First-principles data

When MgCo2 [Fd-3m] (FM configuration) is calculated with EV93, the D(E) averaged from about 0.2 eV below to about 0.2 eV above E_F is 1.020 states/eV per atom, the spin polarization near E_F is -70.20 % and the maximum local spin moment is 1.583 μB.

We ran PET-MAD-S 1.6 (machine-learned potential) on KBaP [F-43m] and found that its modulus of rigidity (Hill average) is 12.28 GPa, its VRH-averaged elastic modulus E is 31.86 GPa, its C11 is 51.00 GPa, its C12 is 13.81 GPa, its C44 is 9.24 GPa and its VRH Poisson's ratio is 0.297.

We ran r²SCAN on Al2PSb [I-42d] (ε_[100] = -2.4%, uniaxial) and found that its CBM effective mass is 0.34 m_e.

When Pb6SSeTe4 [Cm] ((100)-plane biaxial strain: -3%) is calculated with r2SCAN+rVV10, the average volume per atom is 30.3 Å3/atom.

We ran mBEEF on krypton [Fm-3m] and found that its CBM effective mass is 0.54 m_e. Experimentally, Kr (solid, Fm-3m) has an electron mass of 0.5 m_e (from Wannier series of methyl iodide impurity, impurity absorption spectra).

We ran HSE06+BSE on Li4HF3 [Pm-3m] (ε_[111] = +1.5%, uniaxial) and found that its binding energy of the first direct exciton is 1.663 eV, its excitation energy of the lowest-lying bright excitonic state is 6.889 eV and its refractive index at 589 nm including excitonic effects is 1.597.

When CoCu4Al2 [R-3m] is calculated with PBEsol+DMFT, the largest lasting magnetic moment of any d shell in the paramagnetic regime is 0.288 μB, the largest instantaneous d-shell magnetic moment is 1.369 μB and the QP mass enhancement is 1.340.

We ran r2SCAN-L on YZn2AlGa [P2221] (remark: doubtful: it includes the strain energy of another functional's geometry) and found that its configurational energy (Pma2 ordering taken as zero) is -0.264 meV/atom.

When In3BP3As [Amm2] is calculated with LDA (remark: doubtful: it includes the strain energy of another functional's geometry), the formation energy is 0.06 eV per atom.

We ran HSE06 on Cd3Be5S4Se4 [P3m1] (at 4 gigapascals) and found that its average volume per atom is 18.6 Å3/atom.

When Hf2IrPtCu2Al2 [P4mm] is calculated with r²SCAN, the crystallographic density D_x is 12.29 g/cm3 and the average nearest-neighbour interatomic distance is 2.608 Å.

When B2 cobalt monosilicide (ferromagnetic (111) planes stacked antiferromagnetically) is calculated with WC (remark: doubtful: it includes the strain energy of another functional's geometry), the relative energy (reference: run with ferromagnetic initial moments) is 11.41 meV per Co atom.

We ran r²SCAN on RbAlAsH [P63mc] and found that its formation energy is -0.59 eV per atom.

When Nb3TaMo4 [P4/mmm] is calculated with PBEsol, the formation energy is -0.14 eV per atom.

We ran SG4 on AgAu4PdSn2 [Pmm2] and found that its D(E) averaged from about 0.2 eV below to about 0.2 eV above E_F is 0.317 states/eV per atom.

When Sr3SiH2 [Cmcm] is calculated with r2SCAN+rVV10, the CBM effective mass is 0.25 m_e.

We ran PBEsol on Hf2Cu2GeSiAs2 [P-4m2] and found that its C33 is 191.1 GPa, its C44 is 81.22 GPa, its VRH Poisson's ratio is 0.256, its speed of sound (longitudinal, polycrystalline) is 5.027 km s⁻¹, its polycrystalline transverse sound velocity is 2.878 km s⁻¹ and its Debye temperature from elastic constants is 380.1 K.

When Al5N3PAs [Imm2] ((010)-plane biaxial strain: +1%) is calculated with r2SCAN+D3(BJ), the D(E) averaged from about 0.2 eV below to about 0.2 eV above E_F is 0.020 states/eV per atom.

When MgHf4Co5 [P4/mmm] is calculated with LAK (remark: doubtful: it includes the strain energy of another functional's geometry), the formation energy is -0.04 eV per atom.

When Ti4Ag3AuGa8 [I4/mmm] is calculated with MACE-MPA-0 (machine-learned potential), the average volume per atom is 16.2 Å3/atom.

When silver ferrite [P6_3/mmc] (UUDD spin arrangement) is calculated with WC, the net spin moment is 0.00 μB/atom.

We ran PBEsol on wolframite-type ScTaO4 [P2/c] (-2.4% uniaxial strain along [010]) (remark: doubtful) and found that its CBM effective mass is 2.28 m_e.

When MgGeH6 [R-3] is calculated with WC, the average volume per atom is 8.7 Å3/atom.

When Ba3Cu [Cmmm] is calculated with r²SCAN, the D(E) averaged from about 0.2 eV below to about 0.2 eV above E_F is 1.352 states/eV per atom and the Fermi-surface average of v_F is 2.189 10⁵ m/s.

When Ag4Co [Ibam] (ε_[100] = +1.5%, uniaxial) is calculated with r²SCAN, the calculated band gap E_g is 0.00 eV.

We ran evGW0@PBEsol on Ba2HfGeO6 [P4/mmm] and found that its onset of the high-absorption region (α ≥ 10/μm) is 6.202 eV, its reflectivity R(λ = 589 nm) is 11.15 %, its refractive index at a wavelength of 589 nm is 2.002, its extinction coefficient at 589 nm is 0.000, its refractive index at a wavelength of 193 nm is 2.487 and its extinction coefficient at 193 nm is 0.221.

We ran SevenNet-0 (machine-learned potential) on HfTi2Cr2N5 [R3m] ((10-10)-plane biaxial strain: -2.4%) and found that its average volume per atom is 9.6 Å3/atom.

When ZnAu2Ga [P6_3/mmc] (at 10 gigapascals) is calculated with r²SCAN, the unit-cell edge length a is 4.239 Å, the lattice parameter c is 8.353 Å, the crystallographic density D_x is 13.52 g/cm3, the average nearest-neighbour interatomic distance is 2.619 Å, the min. Ga–1NN distance is 2.564 Å and the maximum first-shell Ga–neighbour separation r_max is 2.564 Å.

When Cd3PtGa3Ge2 [P-62m] is calculated with SCAN+rVV10 (remark: doubtful), the D(E) averaged from about 0.2 eV below to about 0.2 eV above E_F is 0.409 states/eV per atom.

When Ti5Mo4 [P-3m1] is calculated with r²SCAN, the crystallographic density D_x is 7.151 g/cm3, the average nearest-neighbour interatomic distance is 2.527 Å, the unit-cell edge length a is 4.586 Å, the lattice parameter c is 7.943 Å and the average distance from the Ti site to the atoms in its nearest-neighbour shell is 2.926 Å.

We ran r2SCAN+D3(BJ) on HP1-silicon disulfide [P2_1/c] and found that its CBM effective mass is 0.56 m_e.

When C6H8Cl2N2Pd [P2/c] is calculated with HSE06, the CBM effective mass is 1.64 m_e.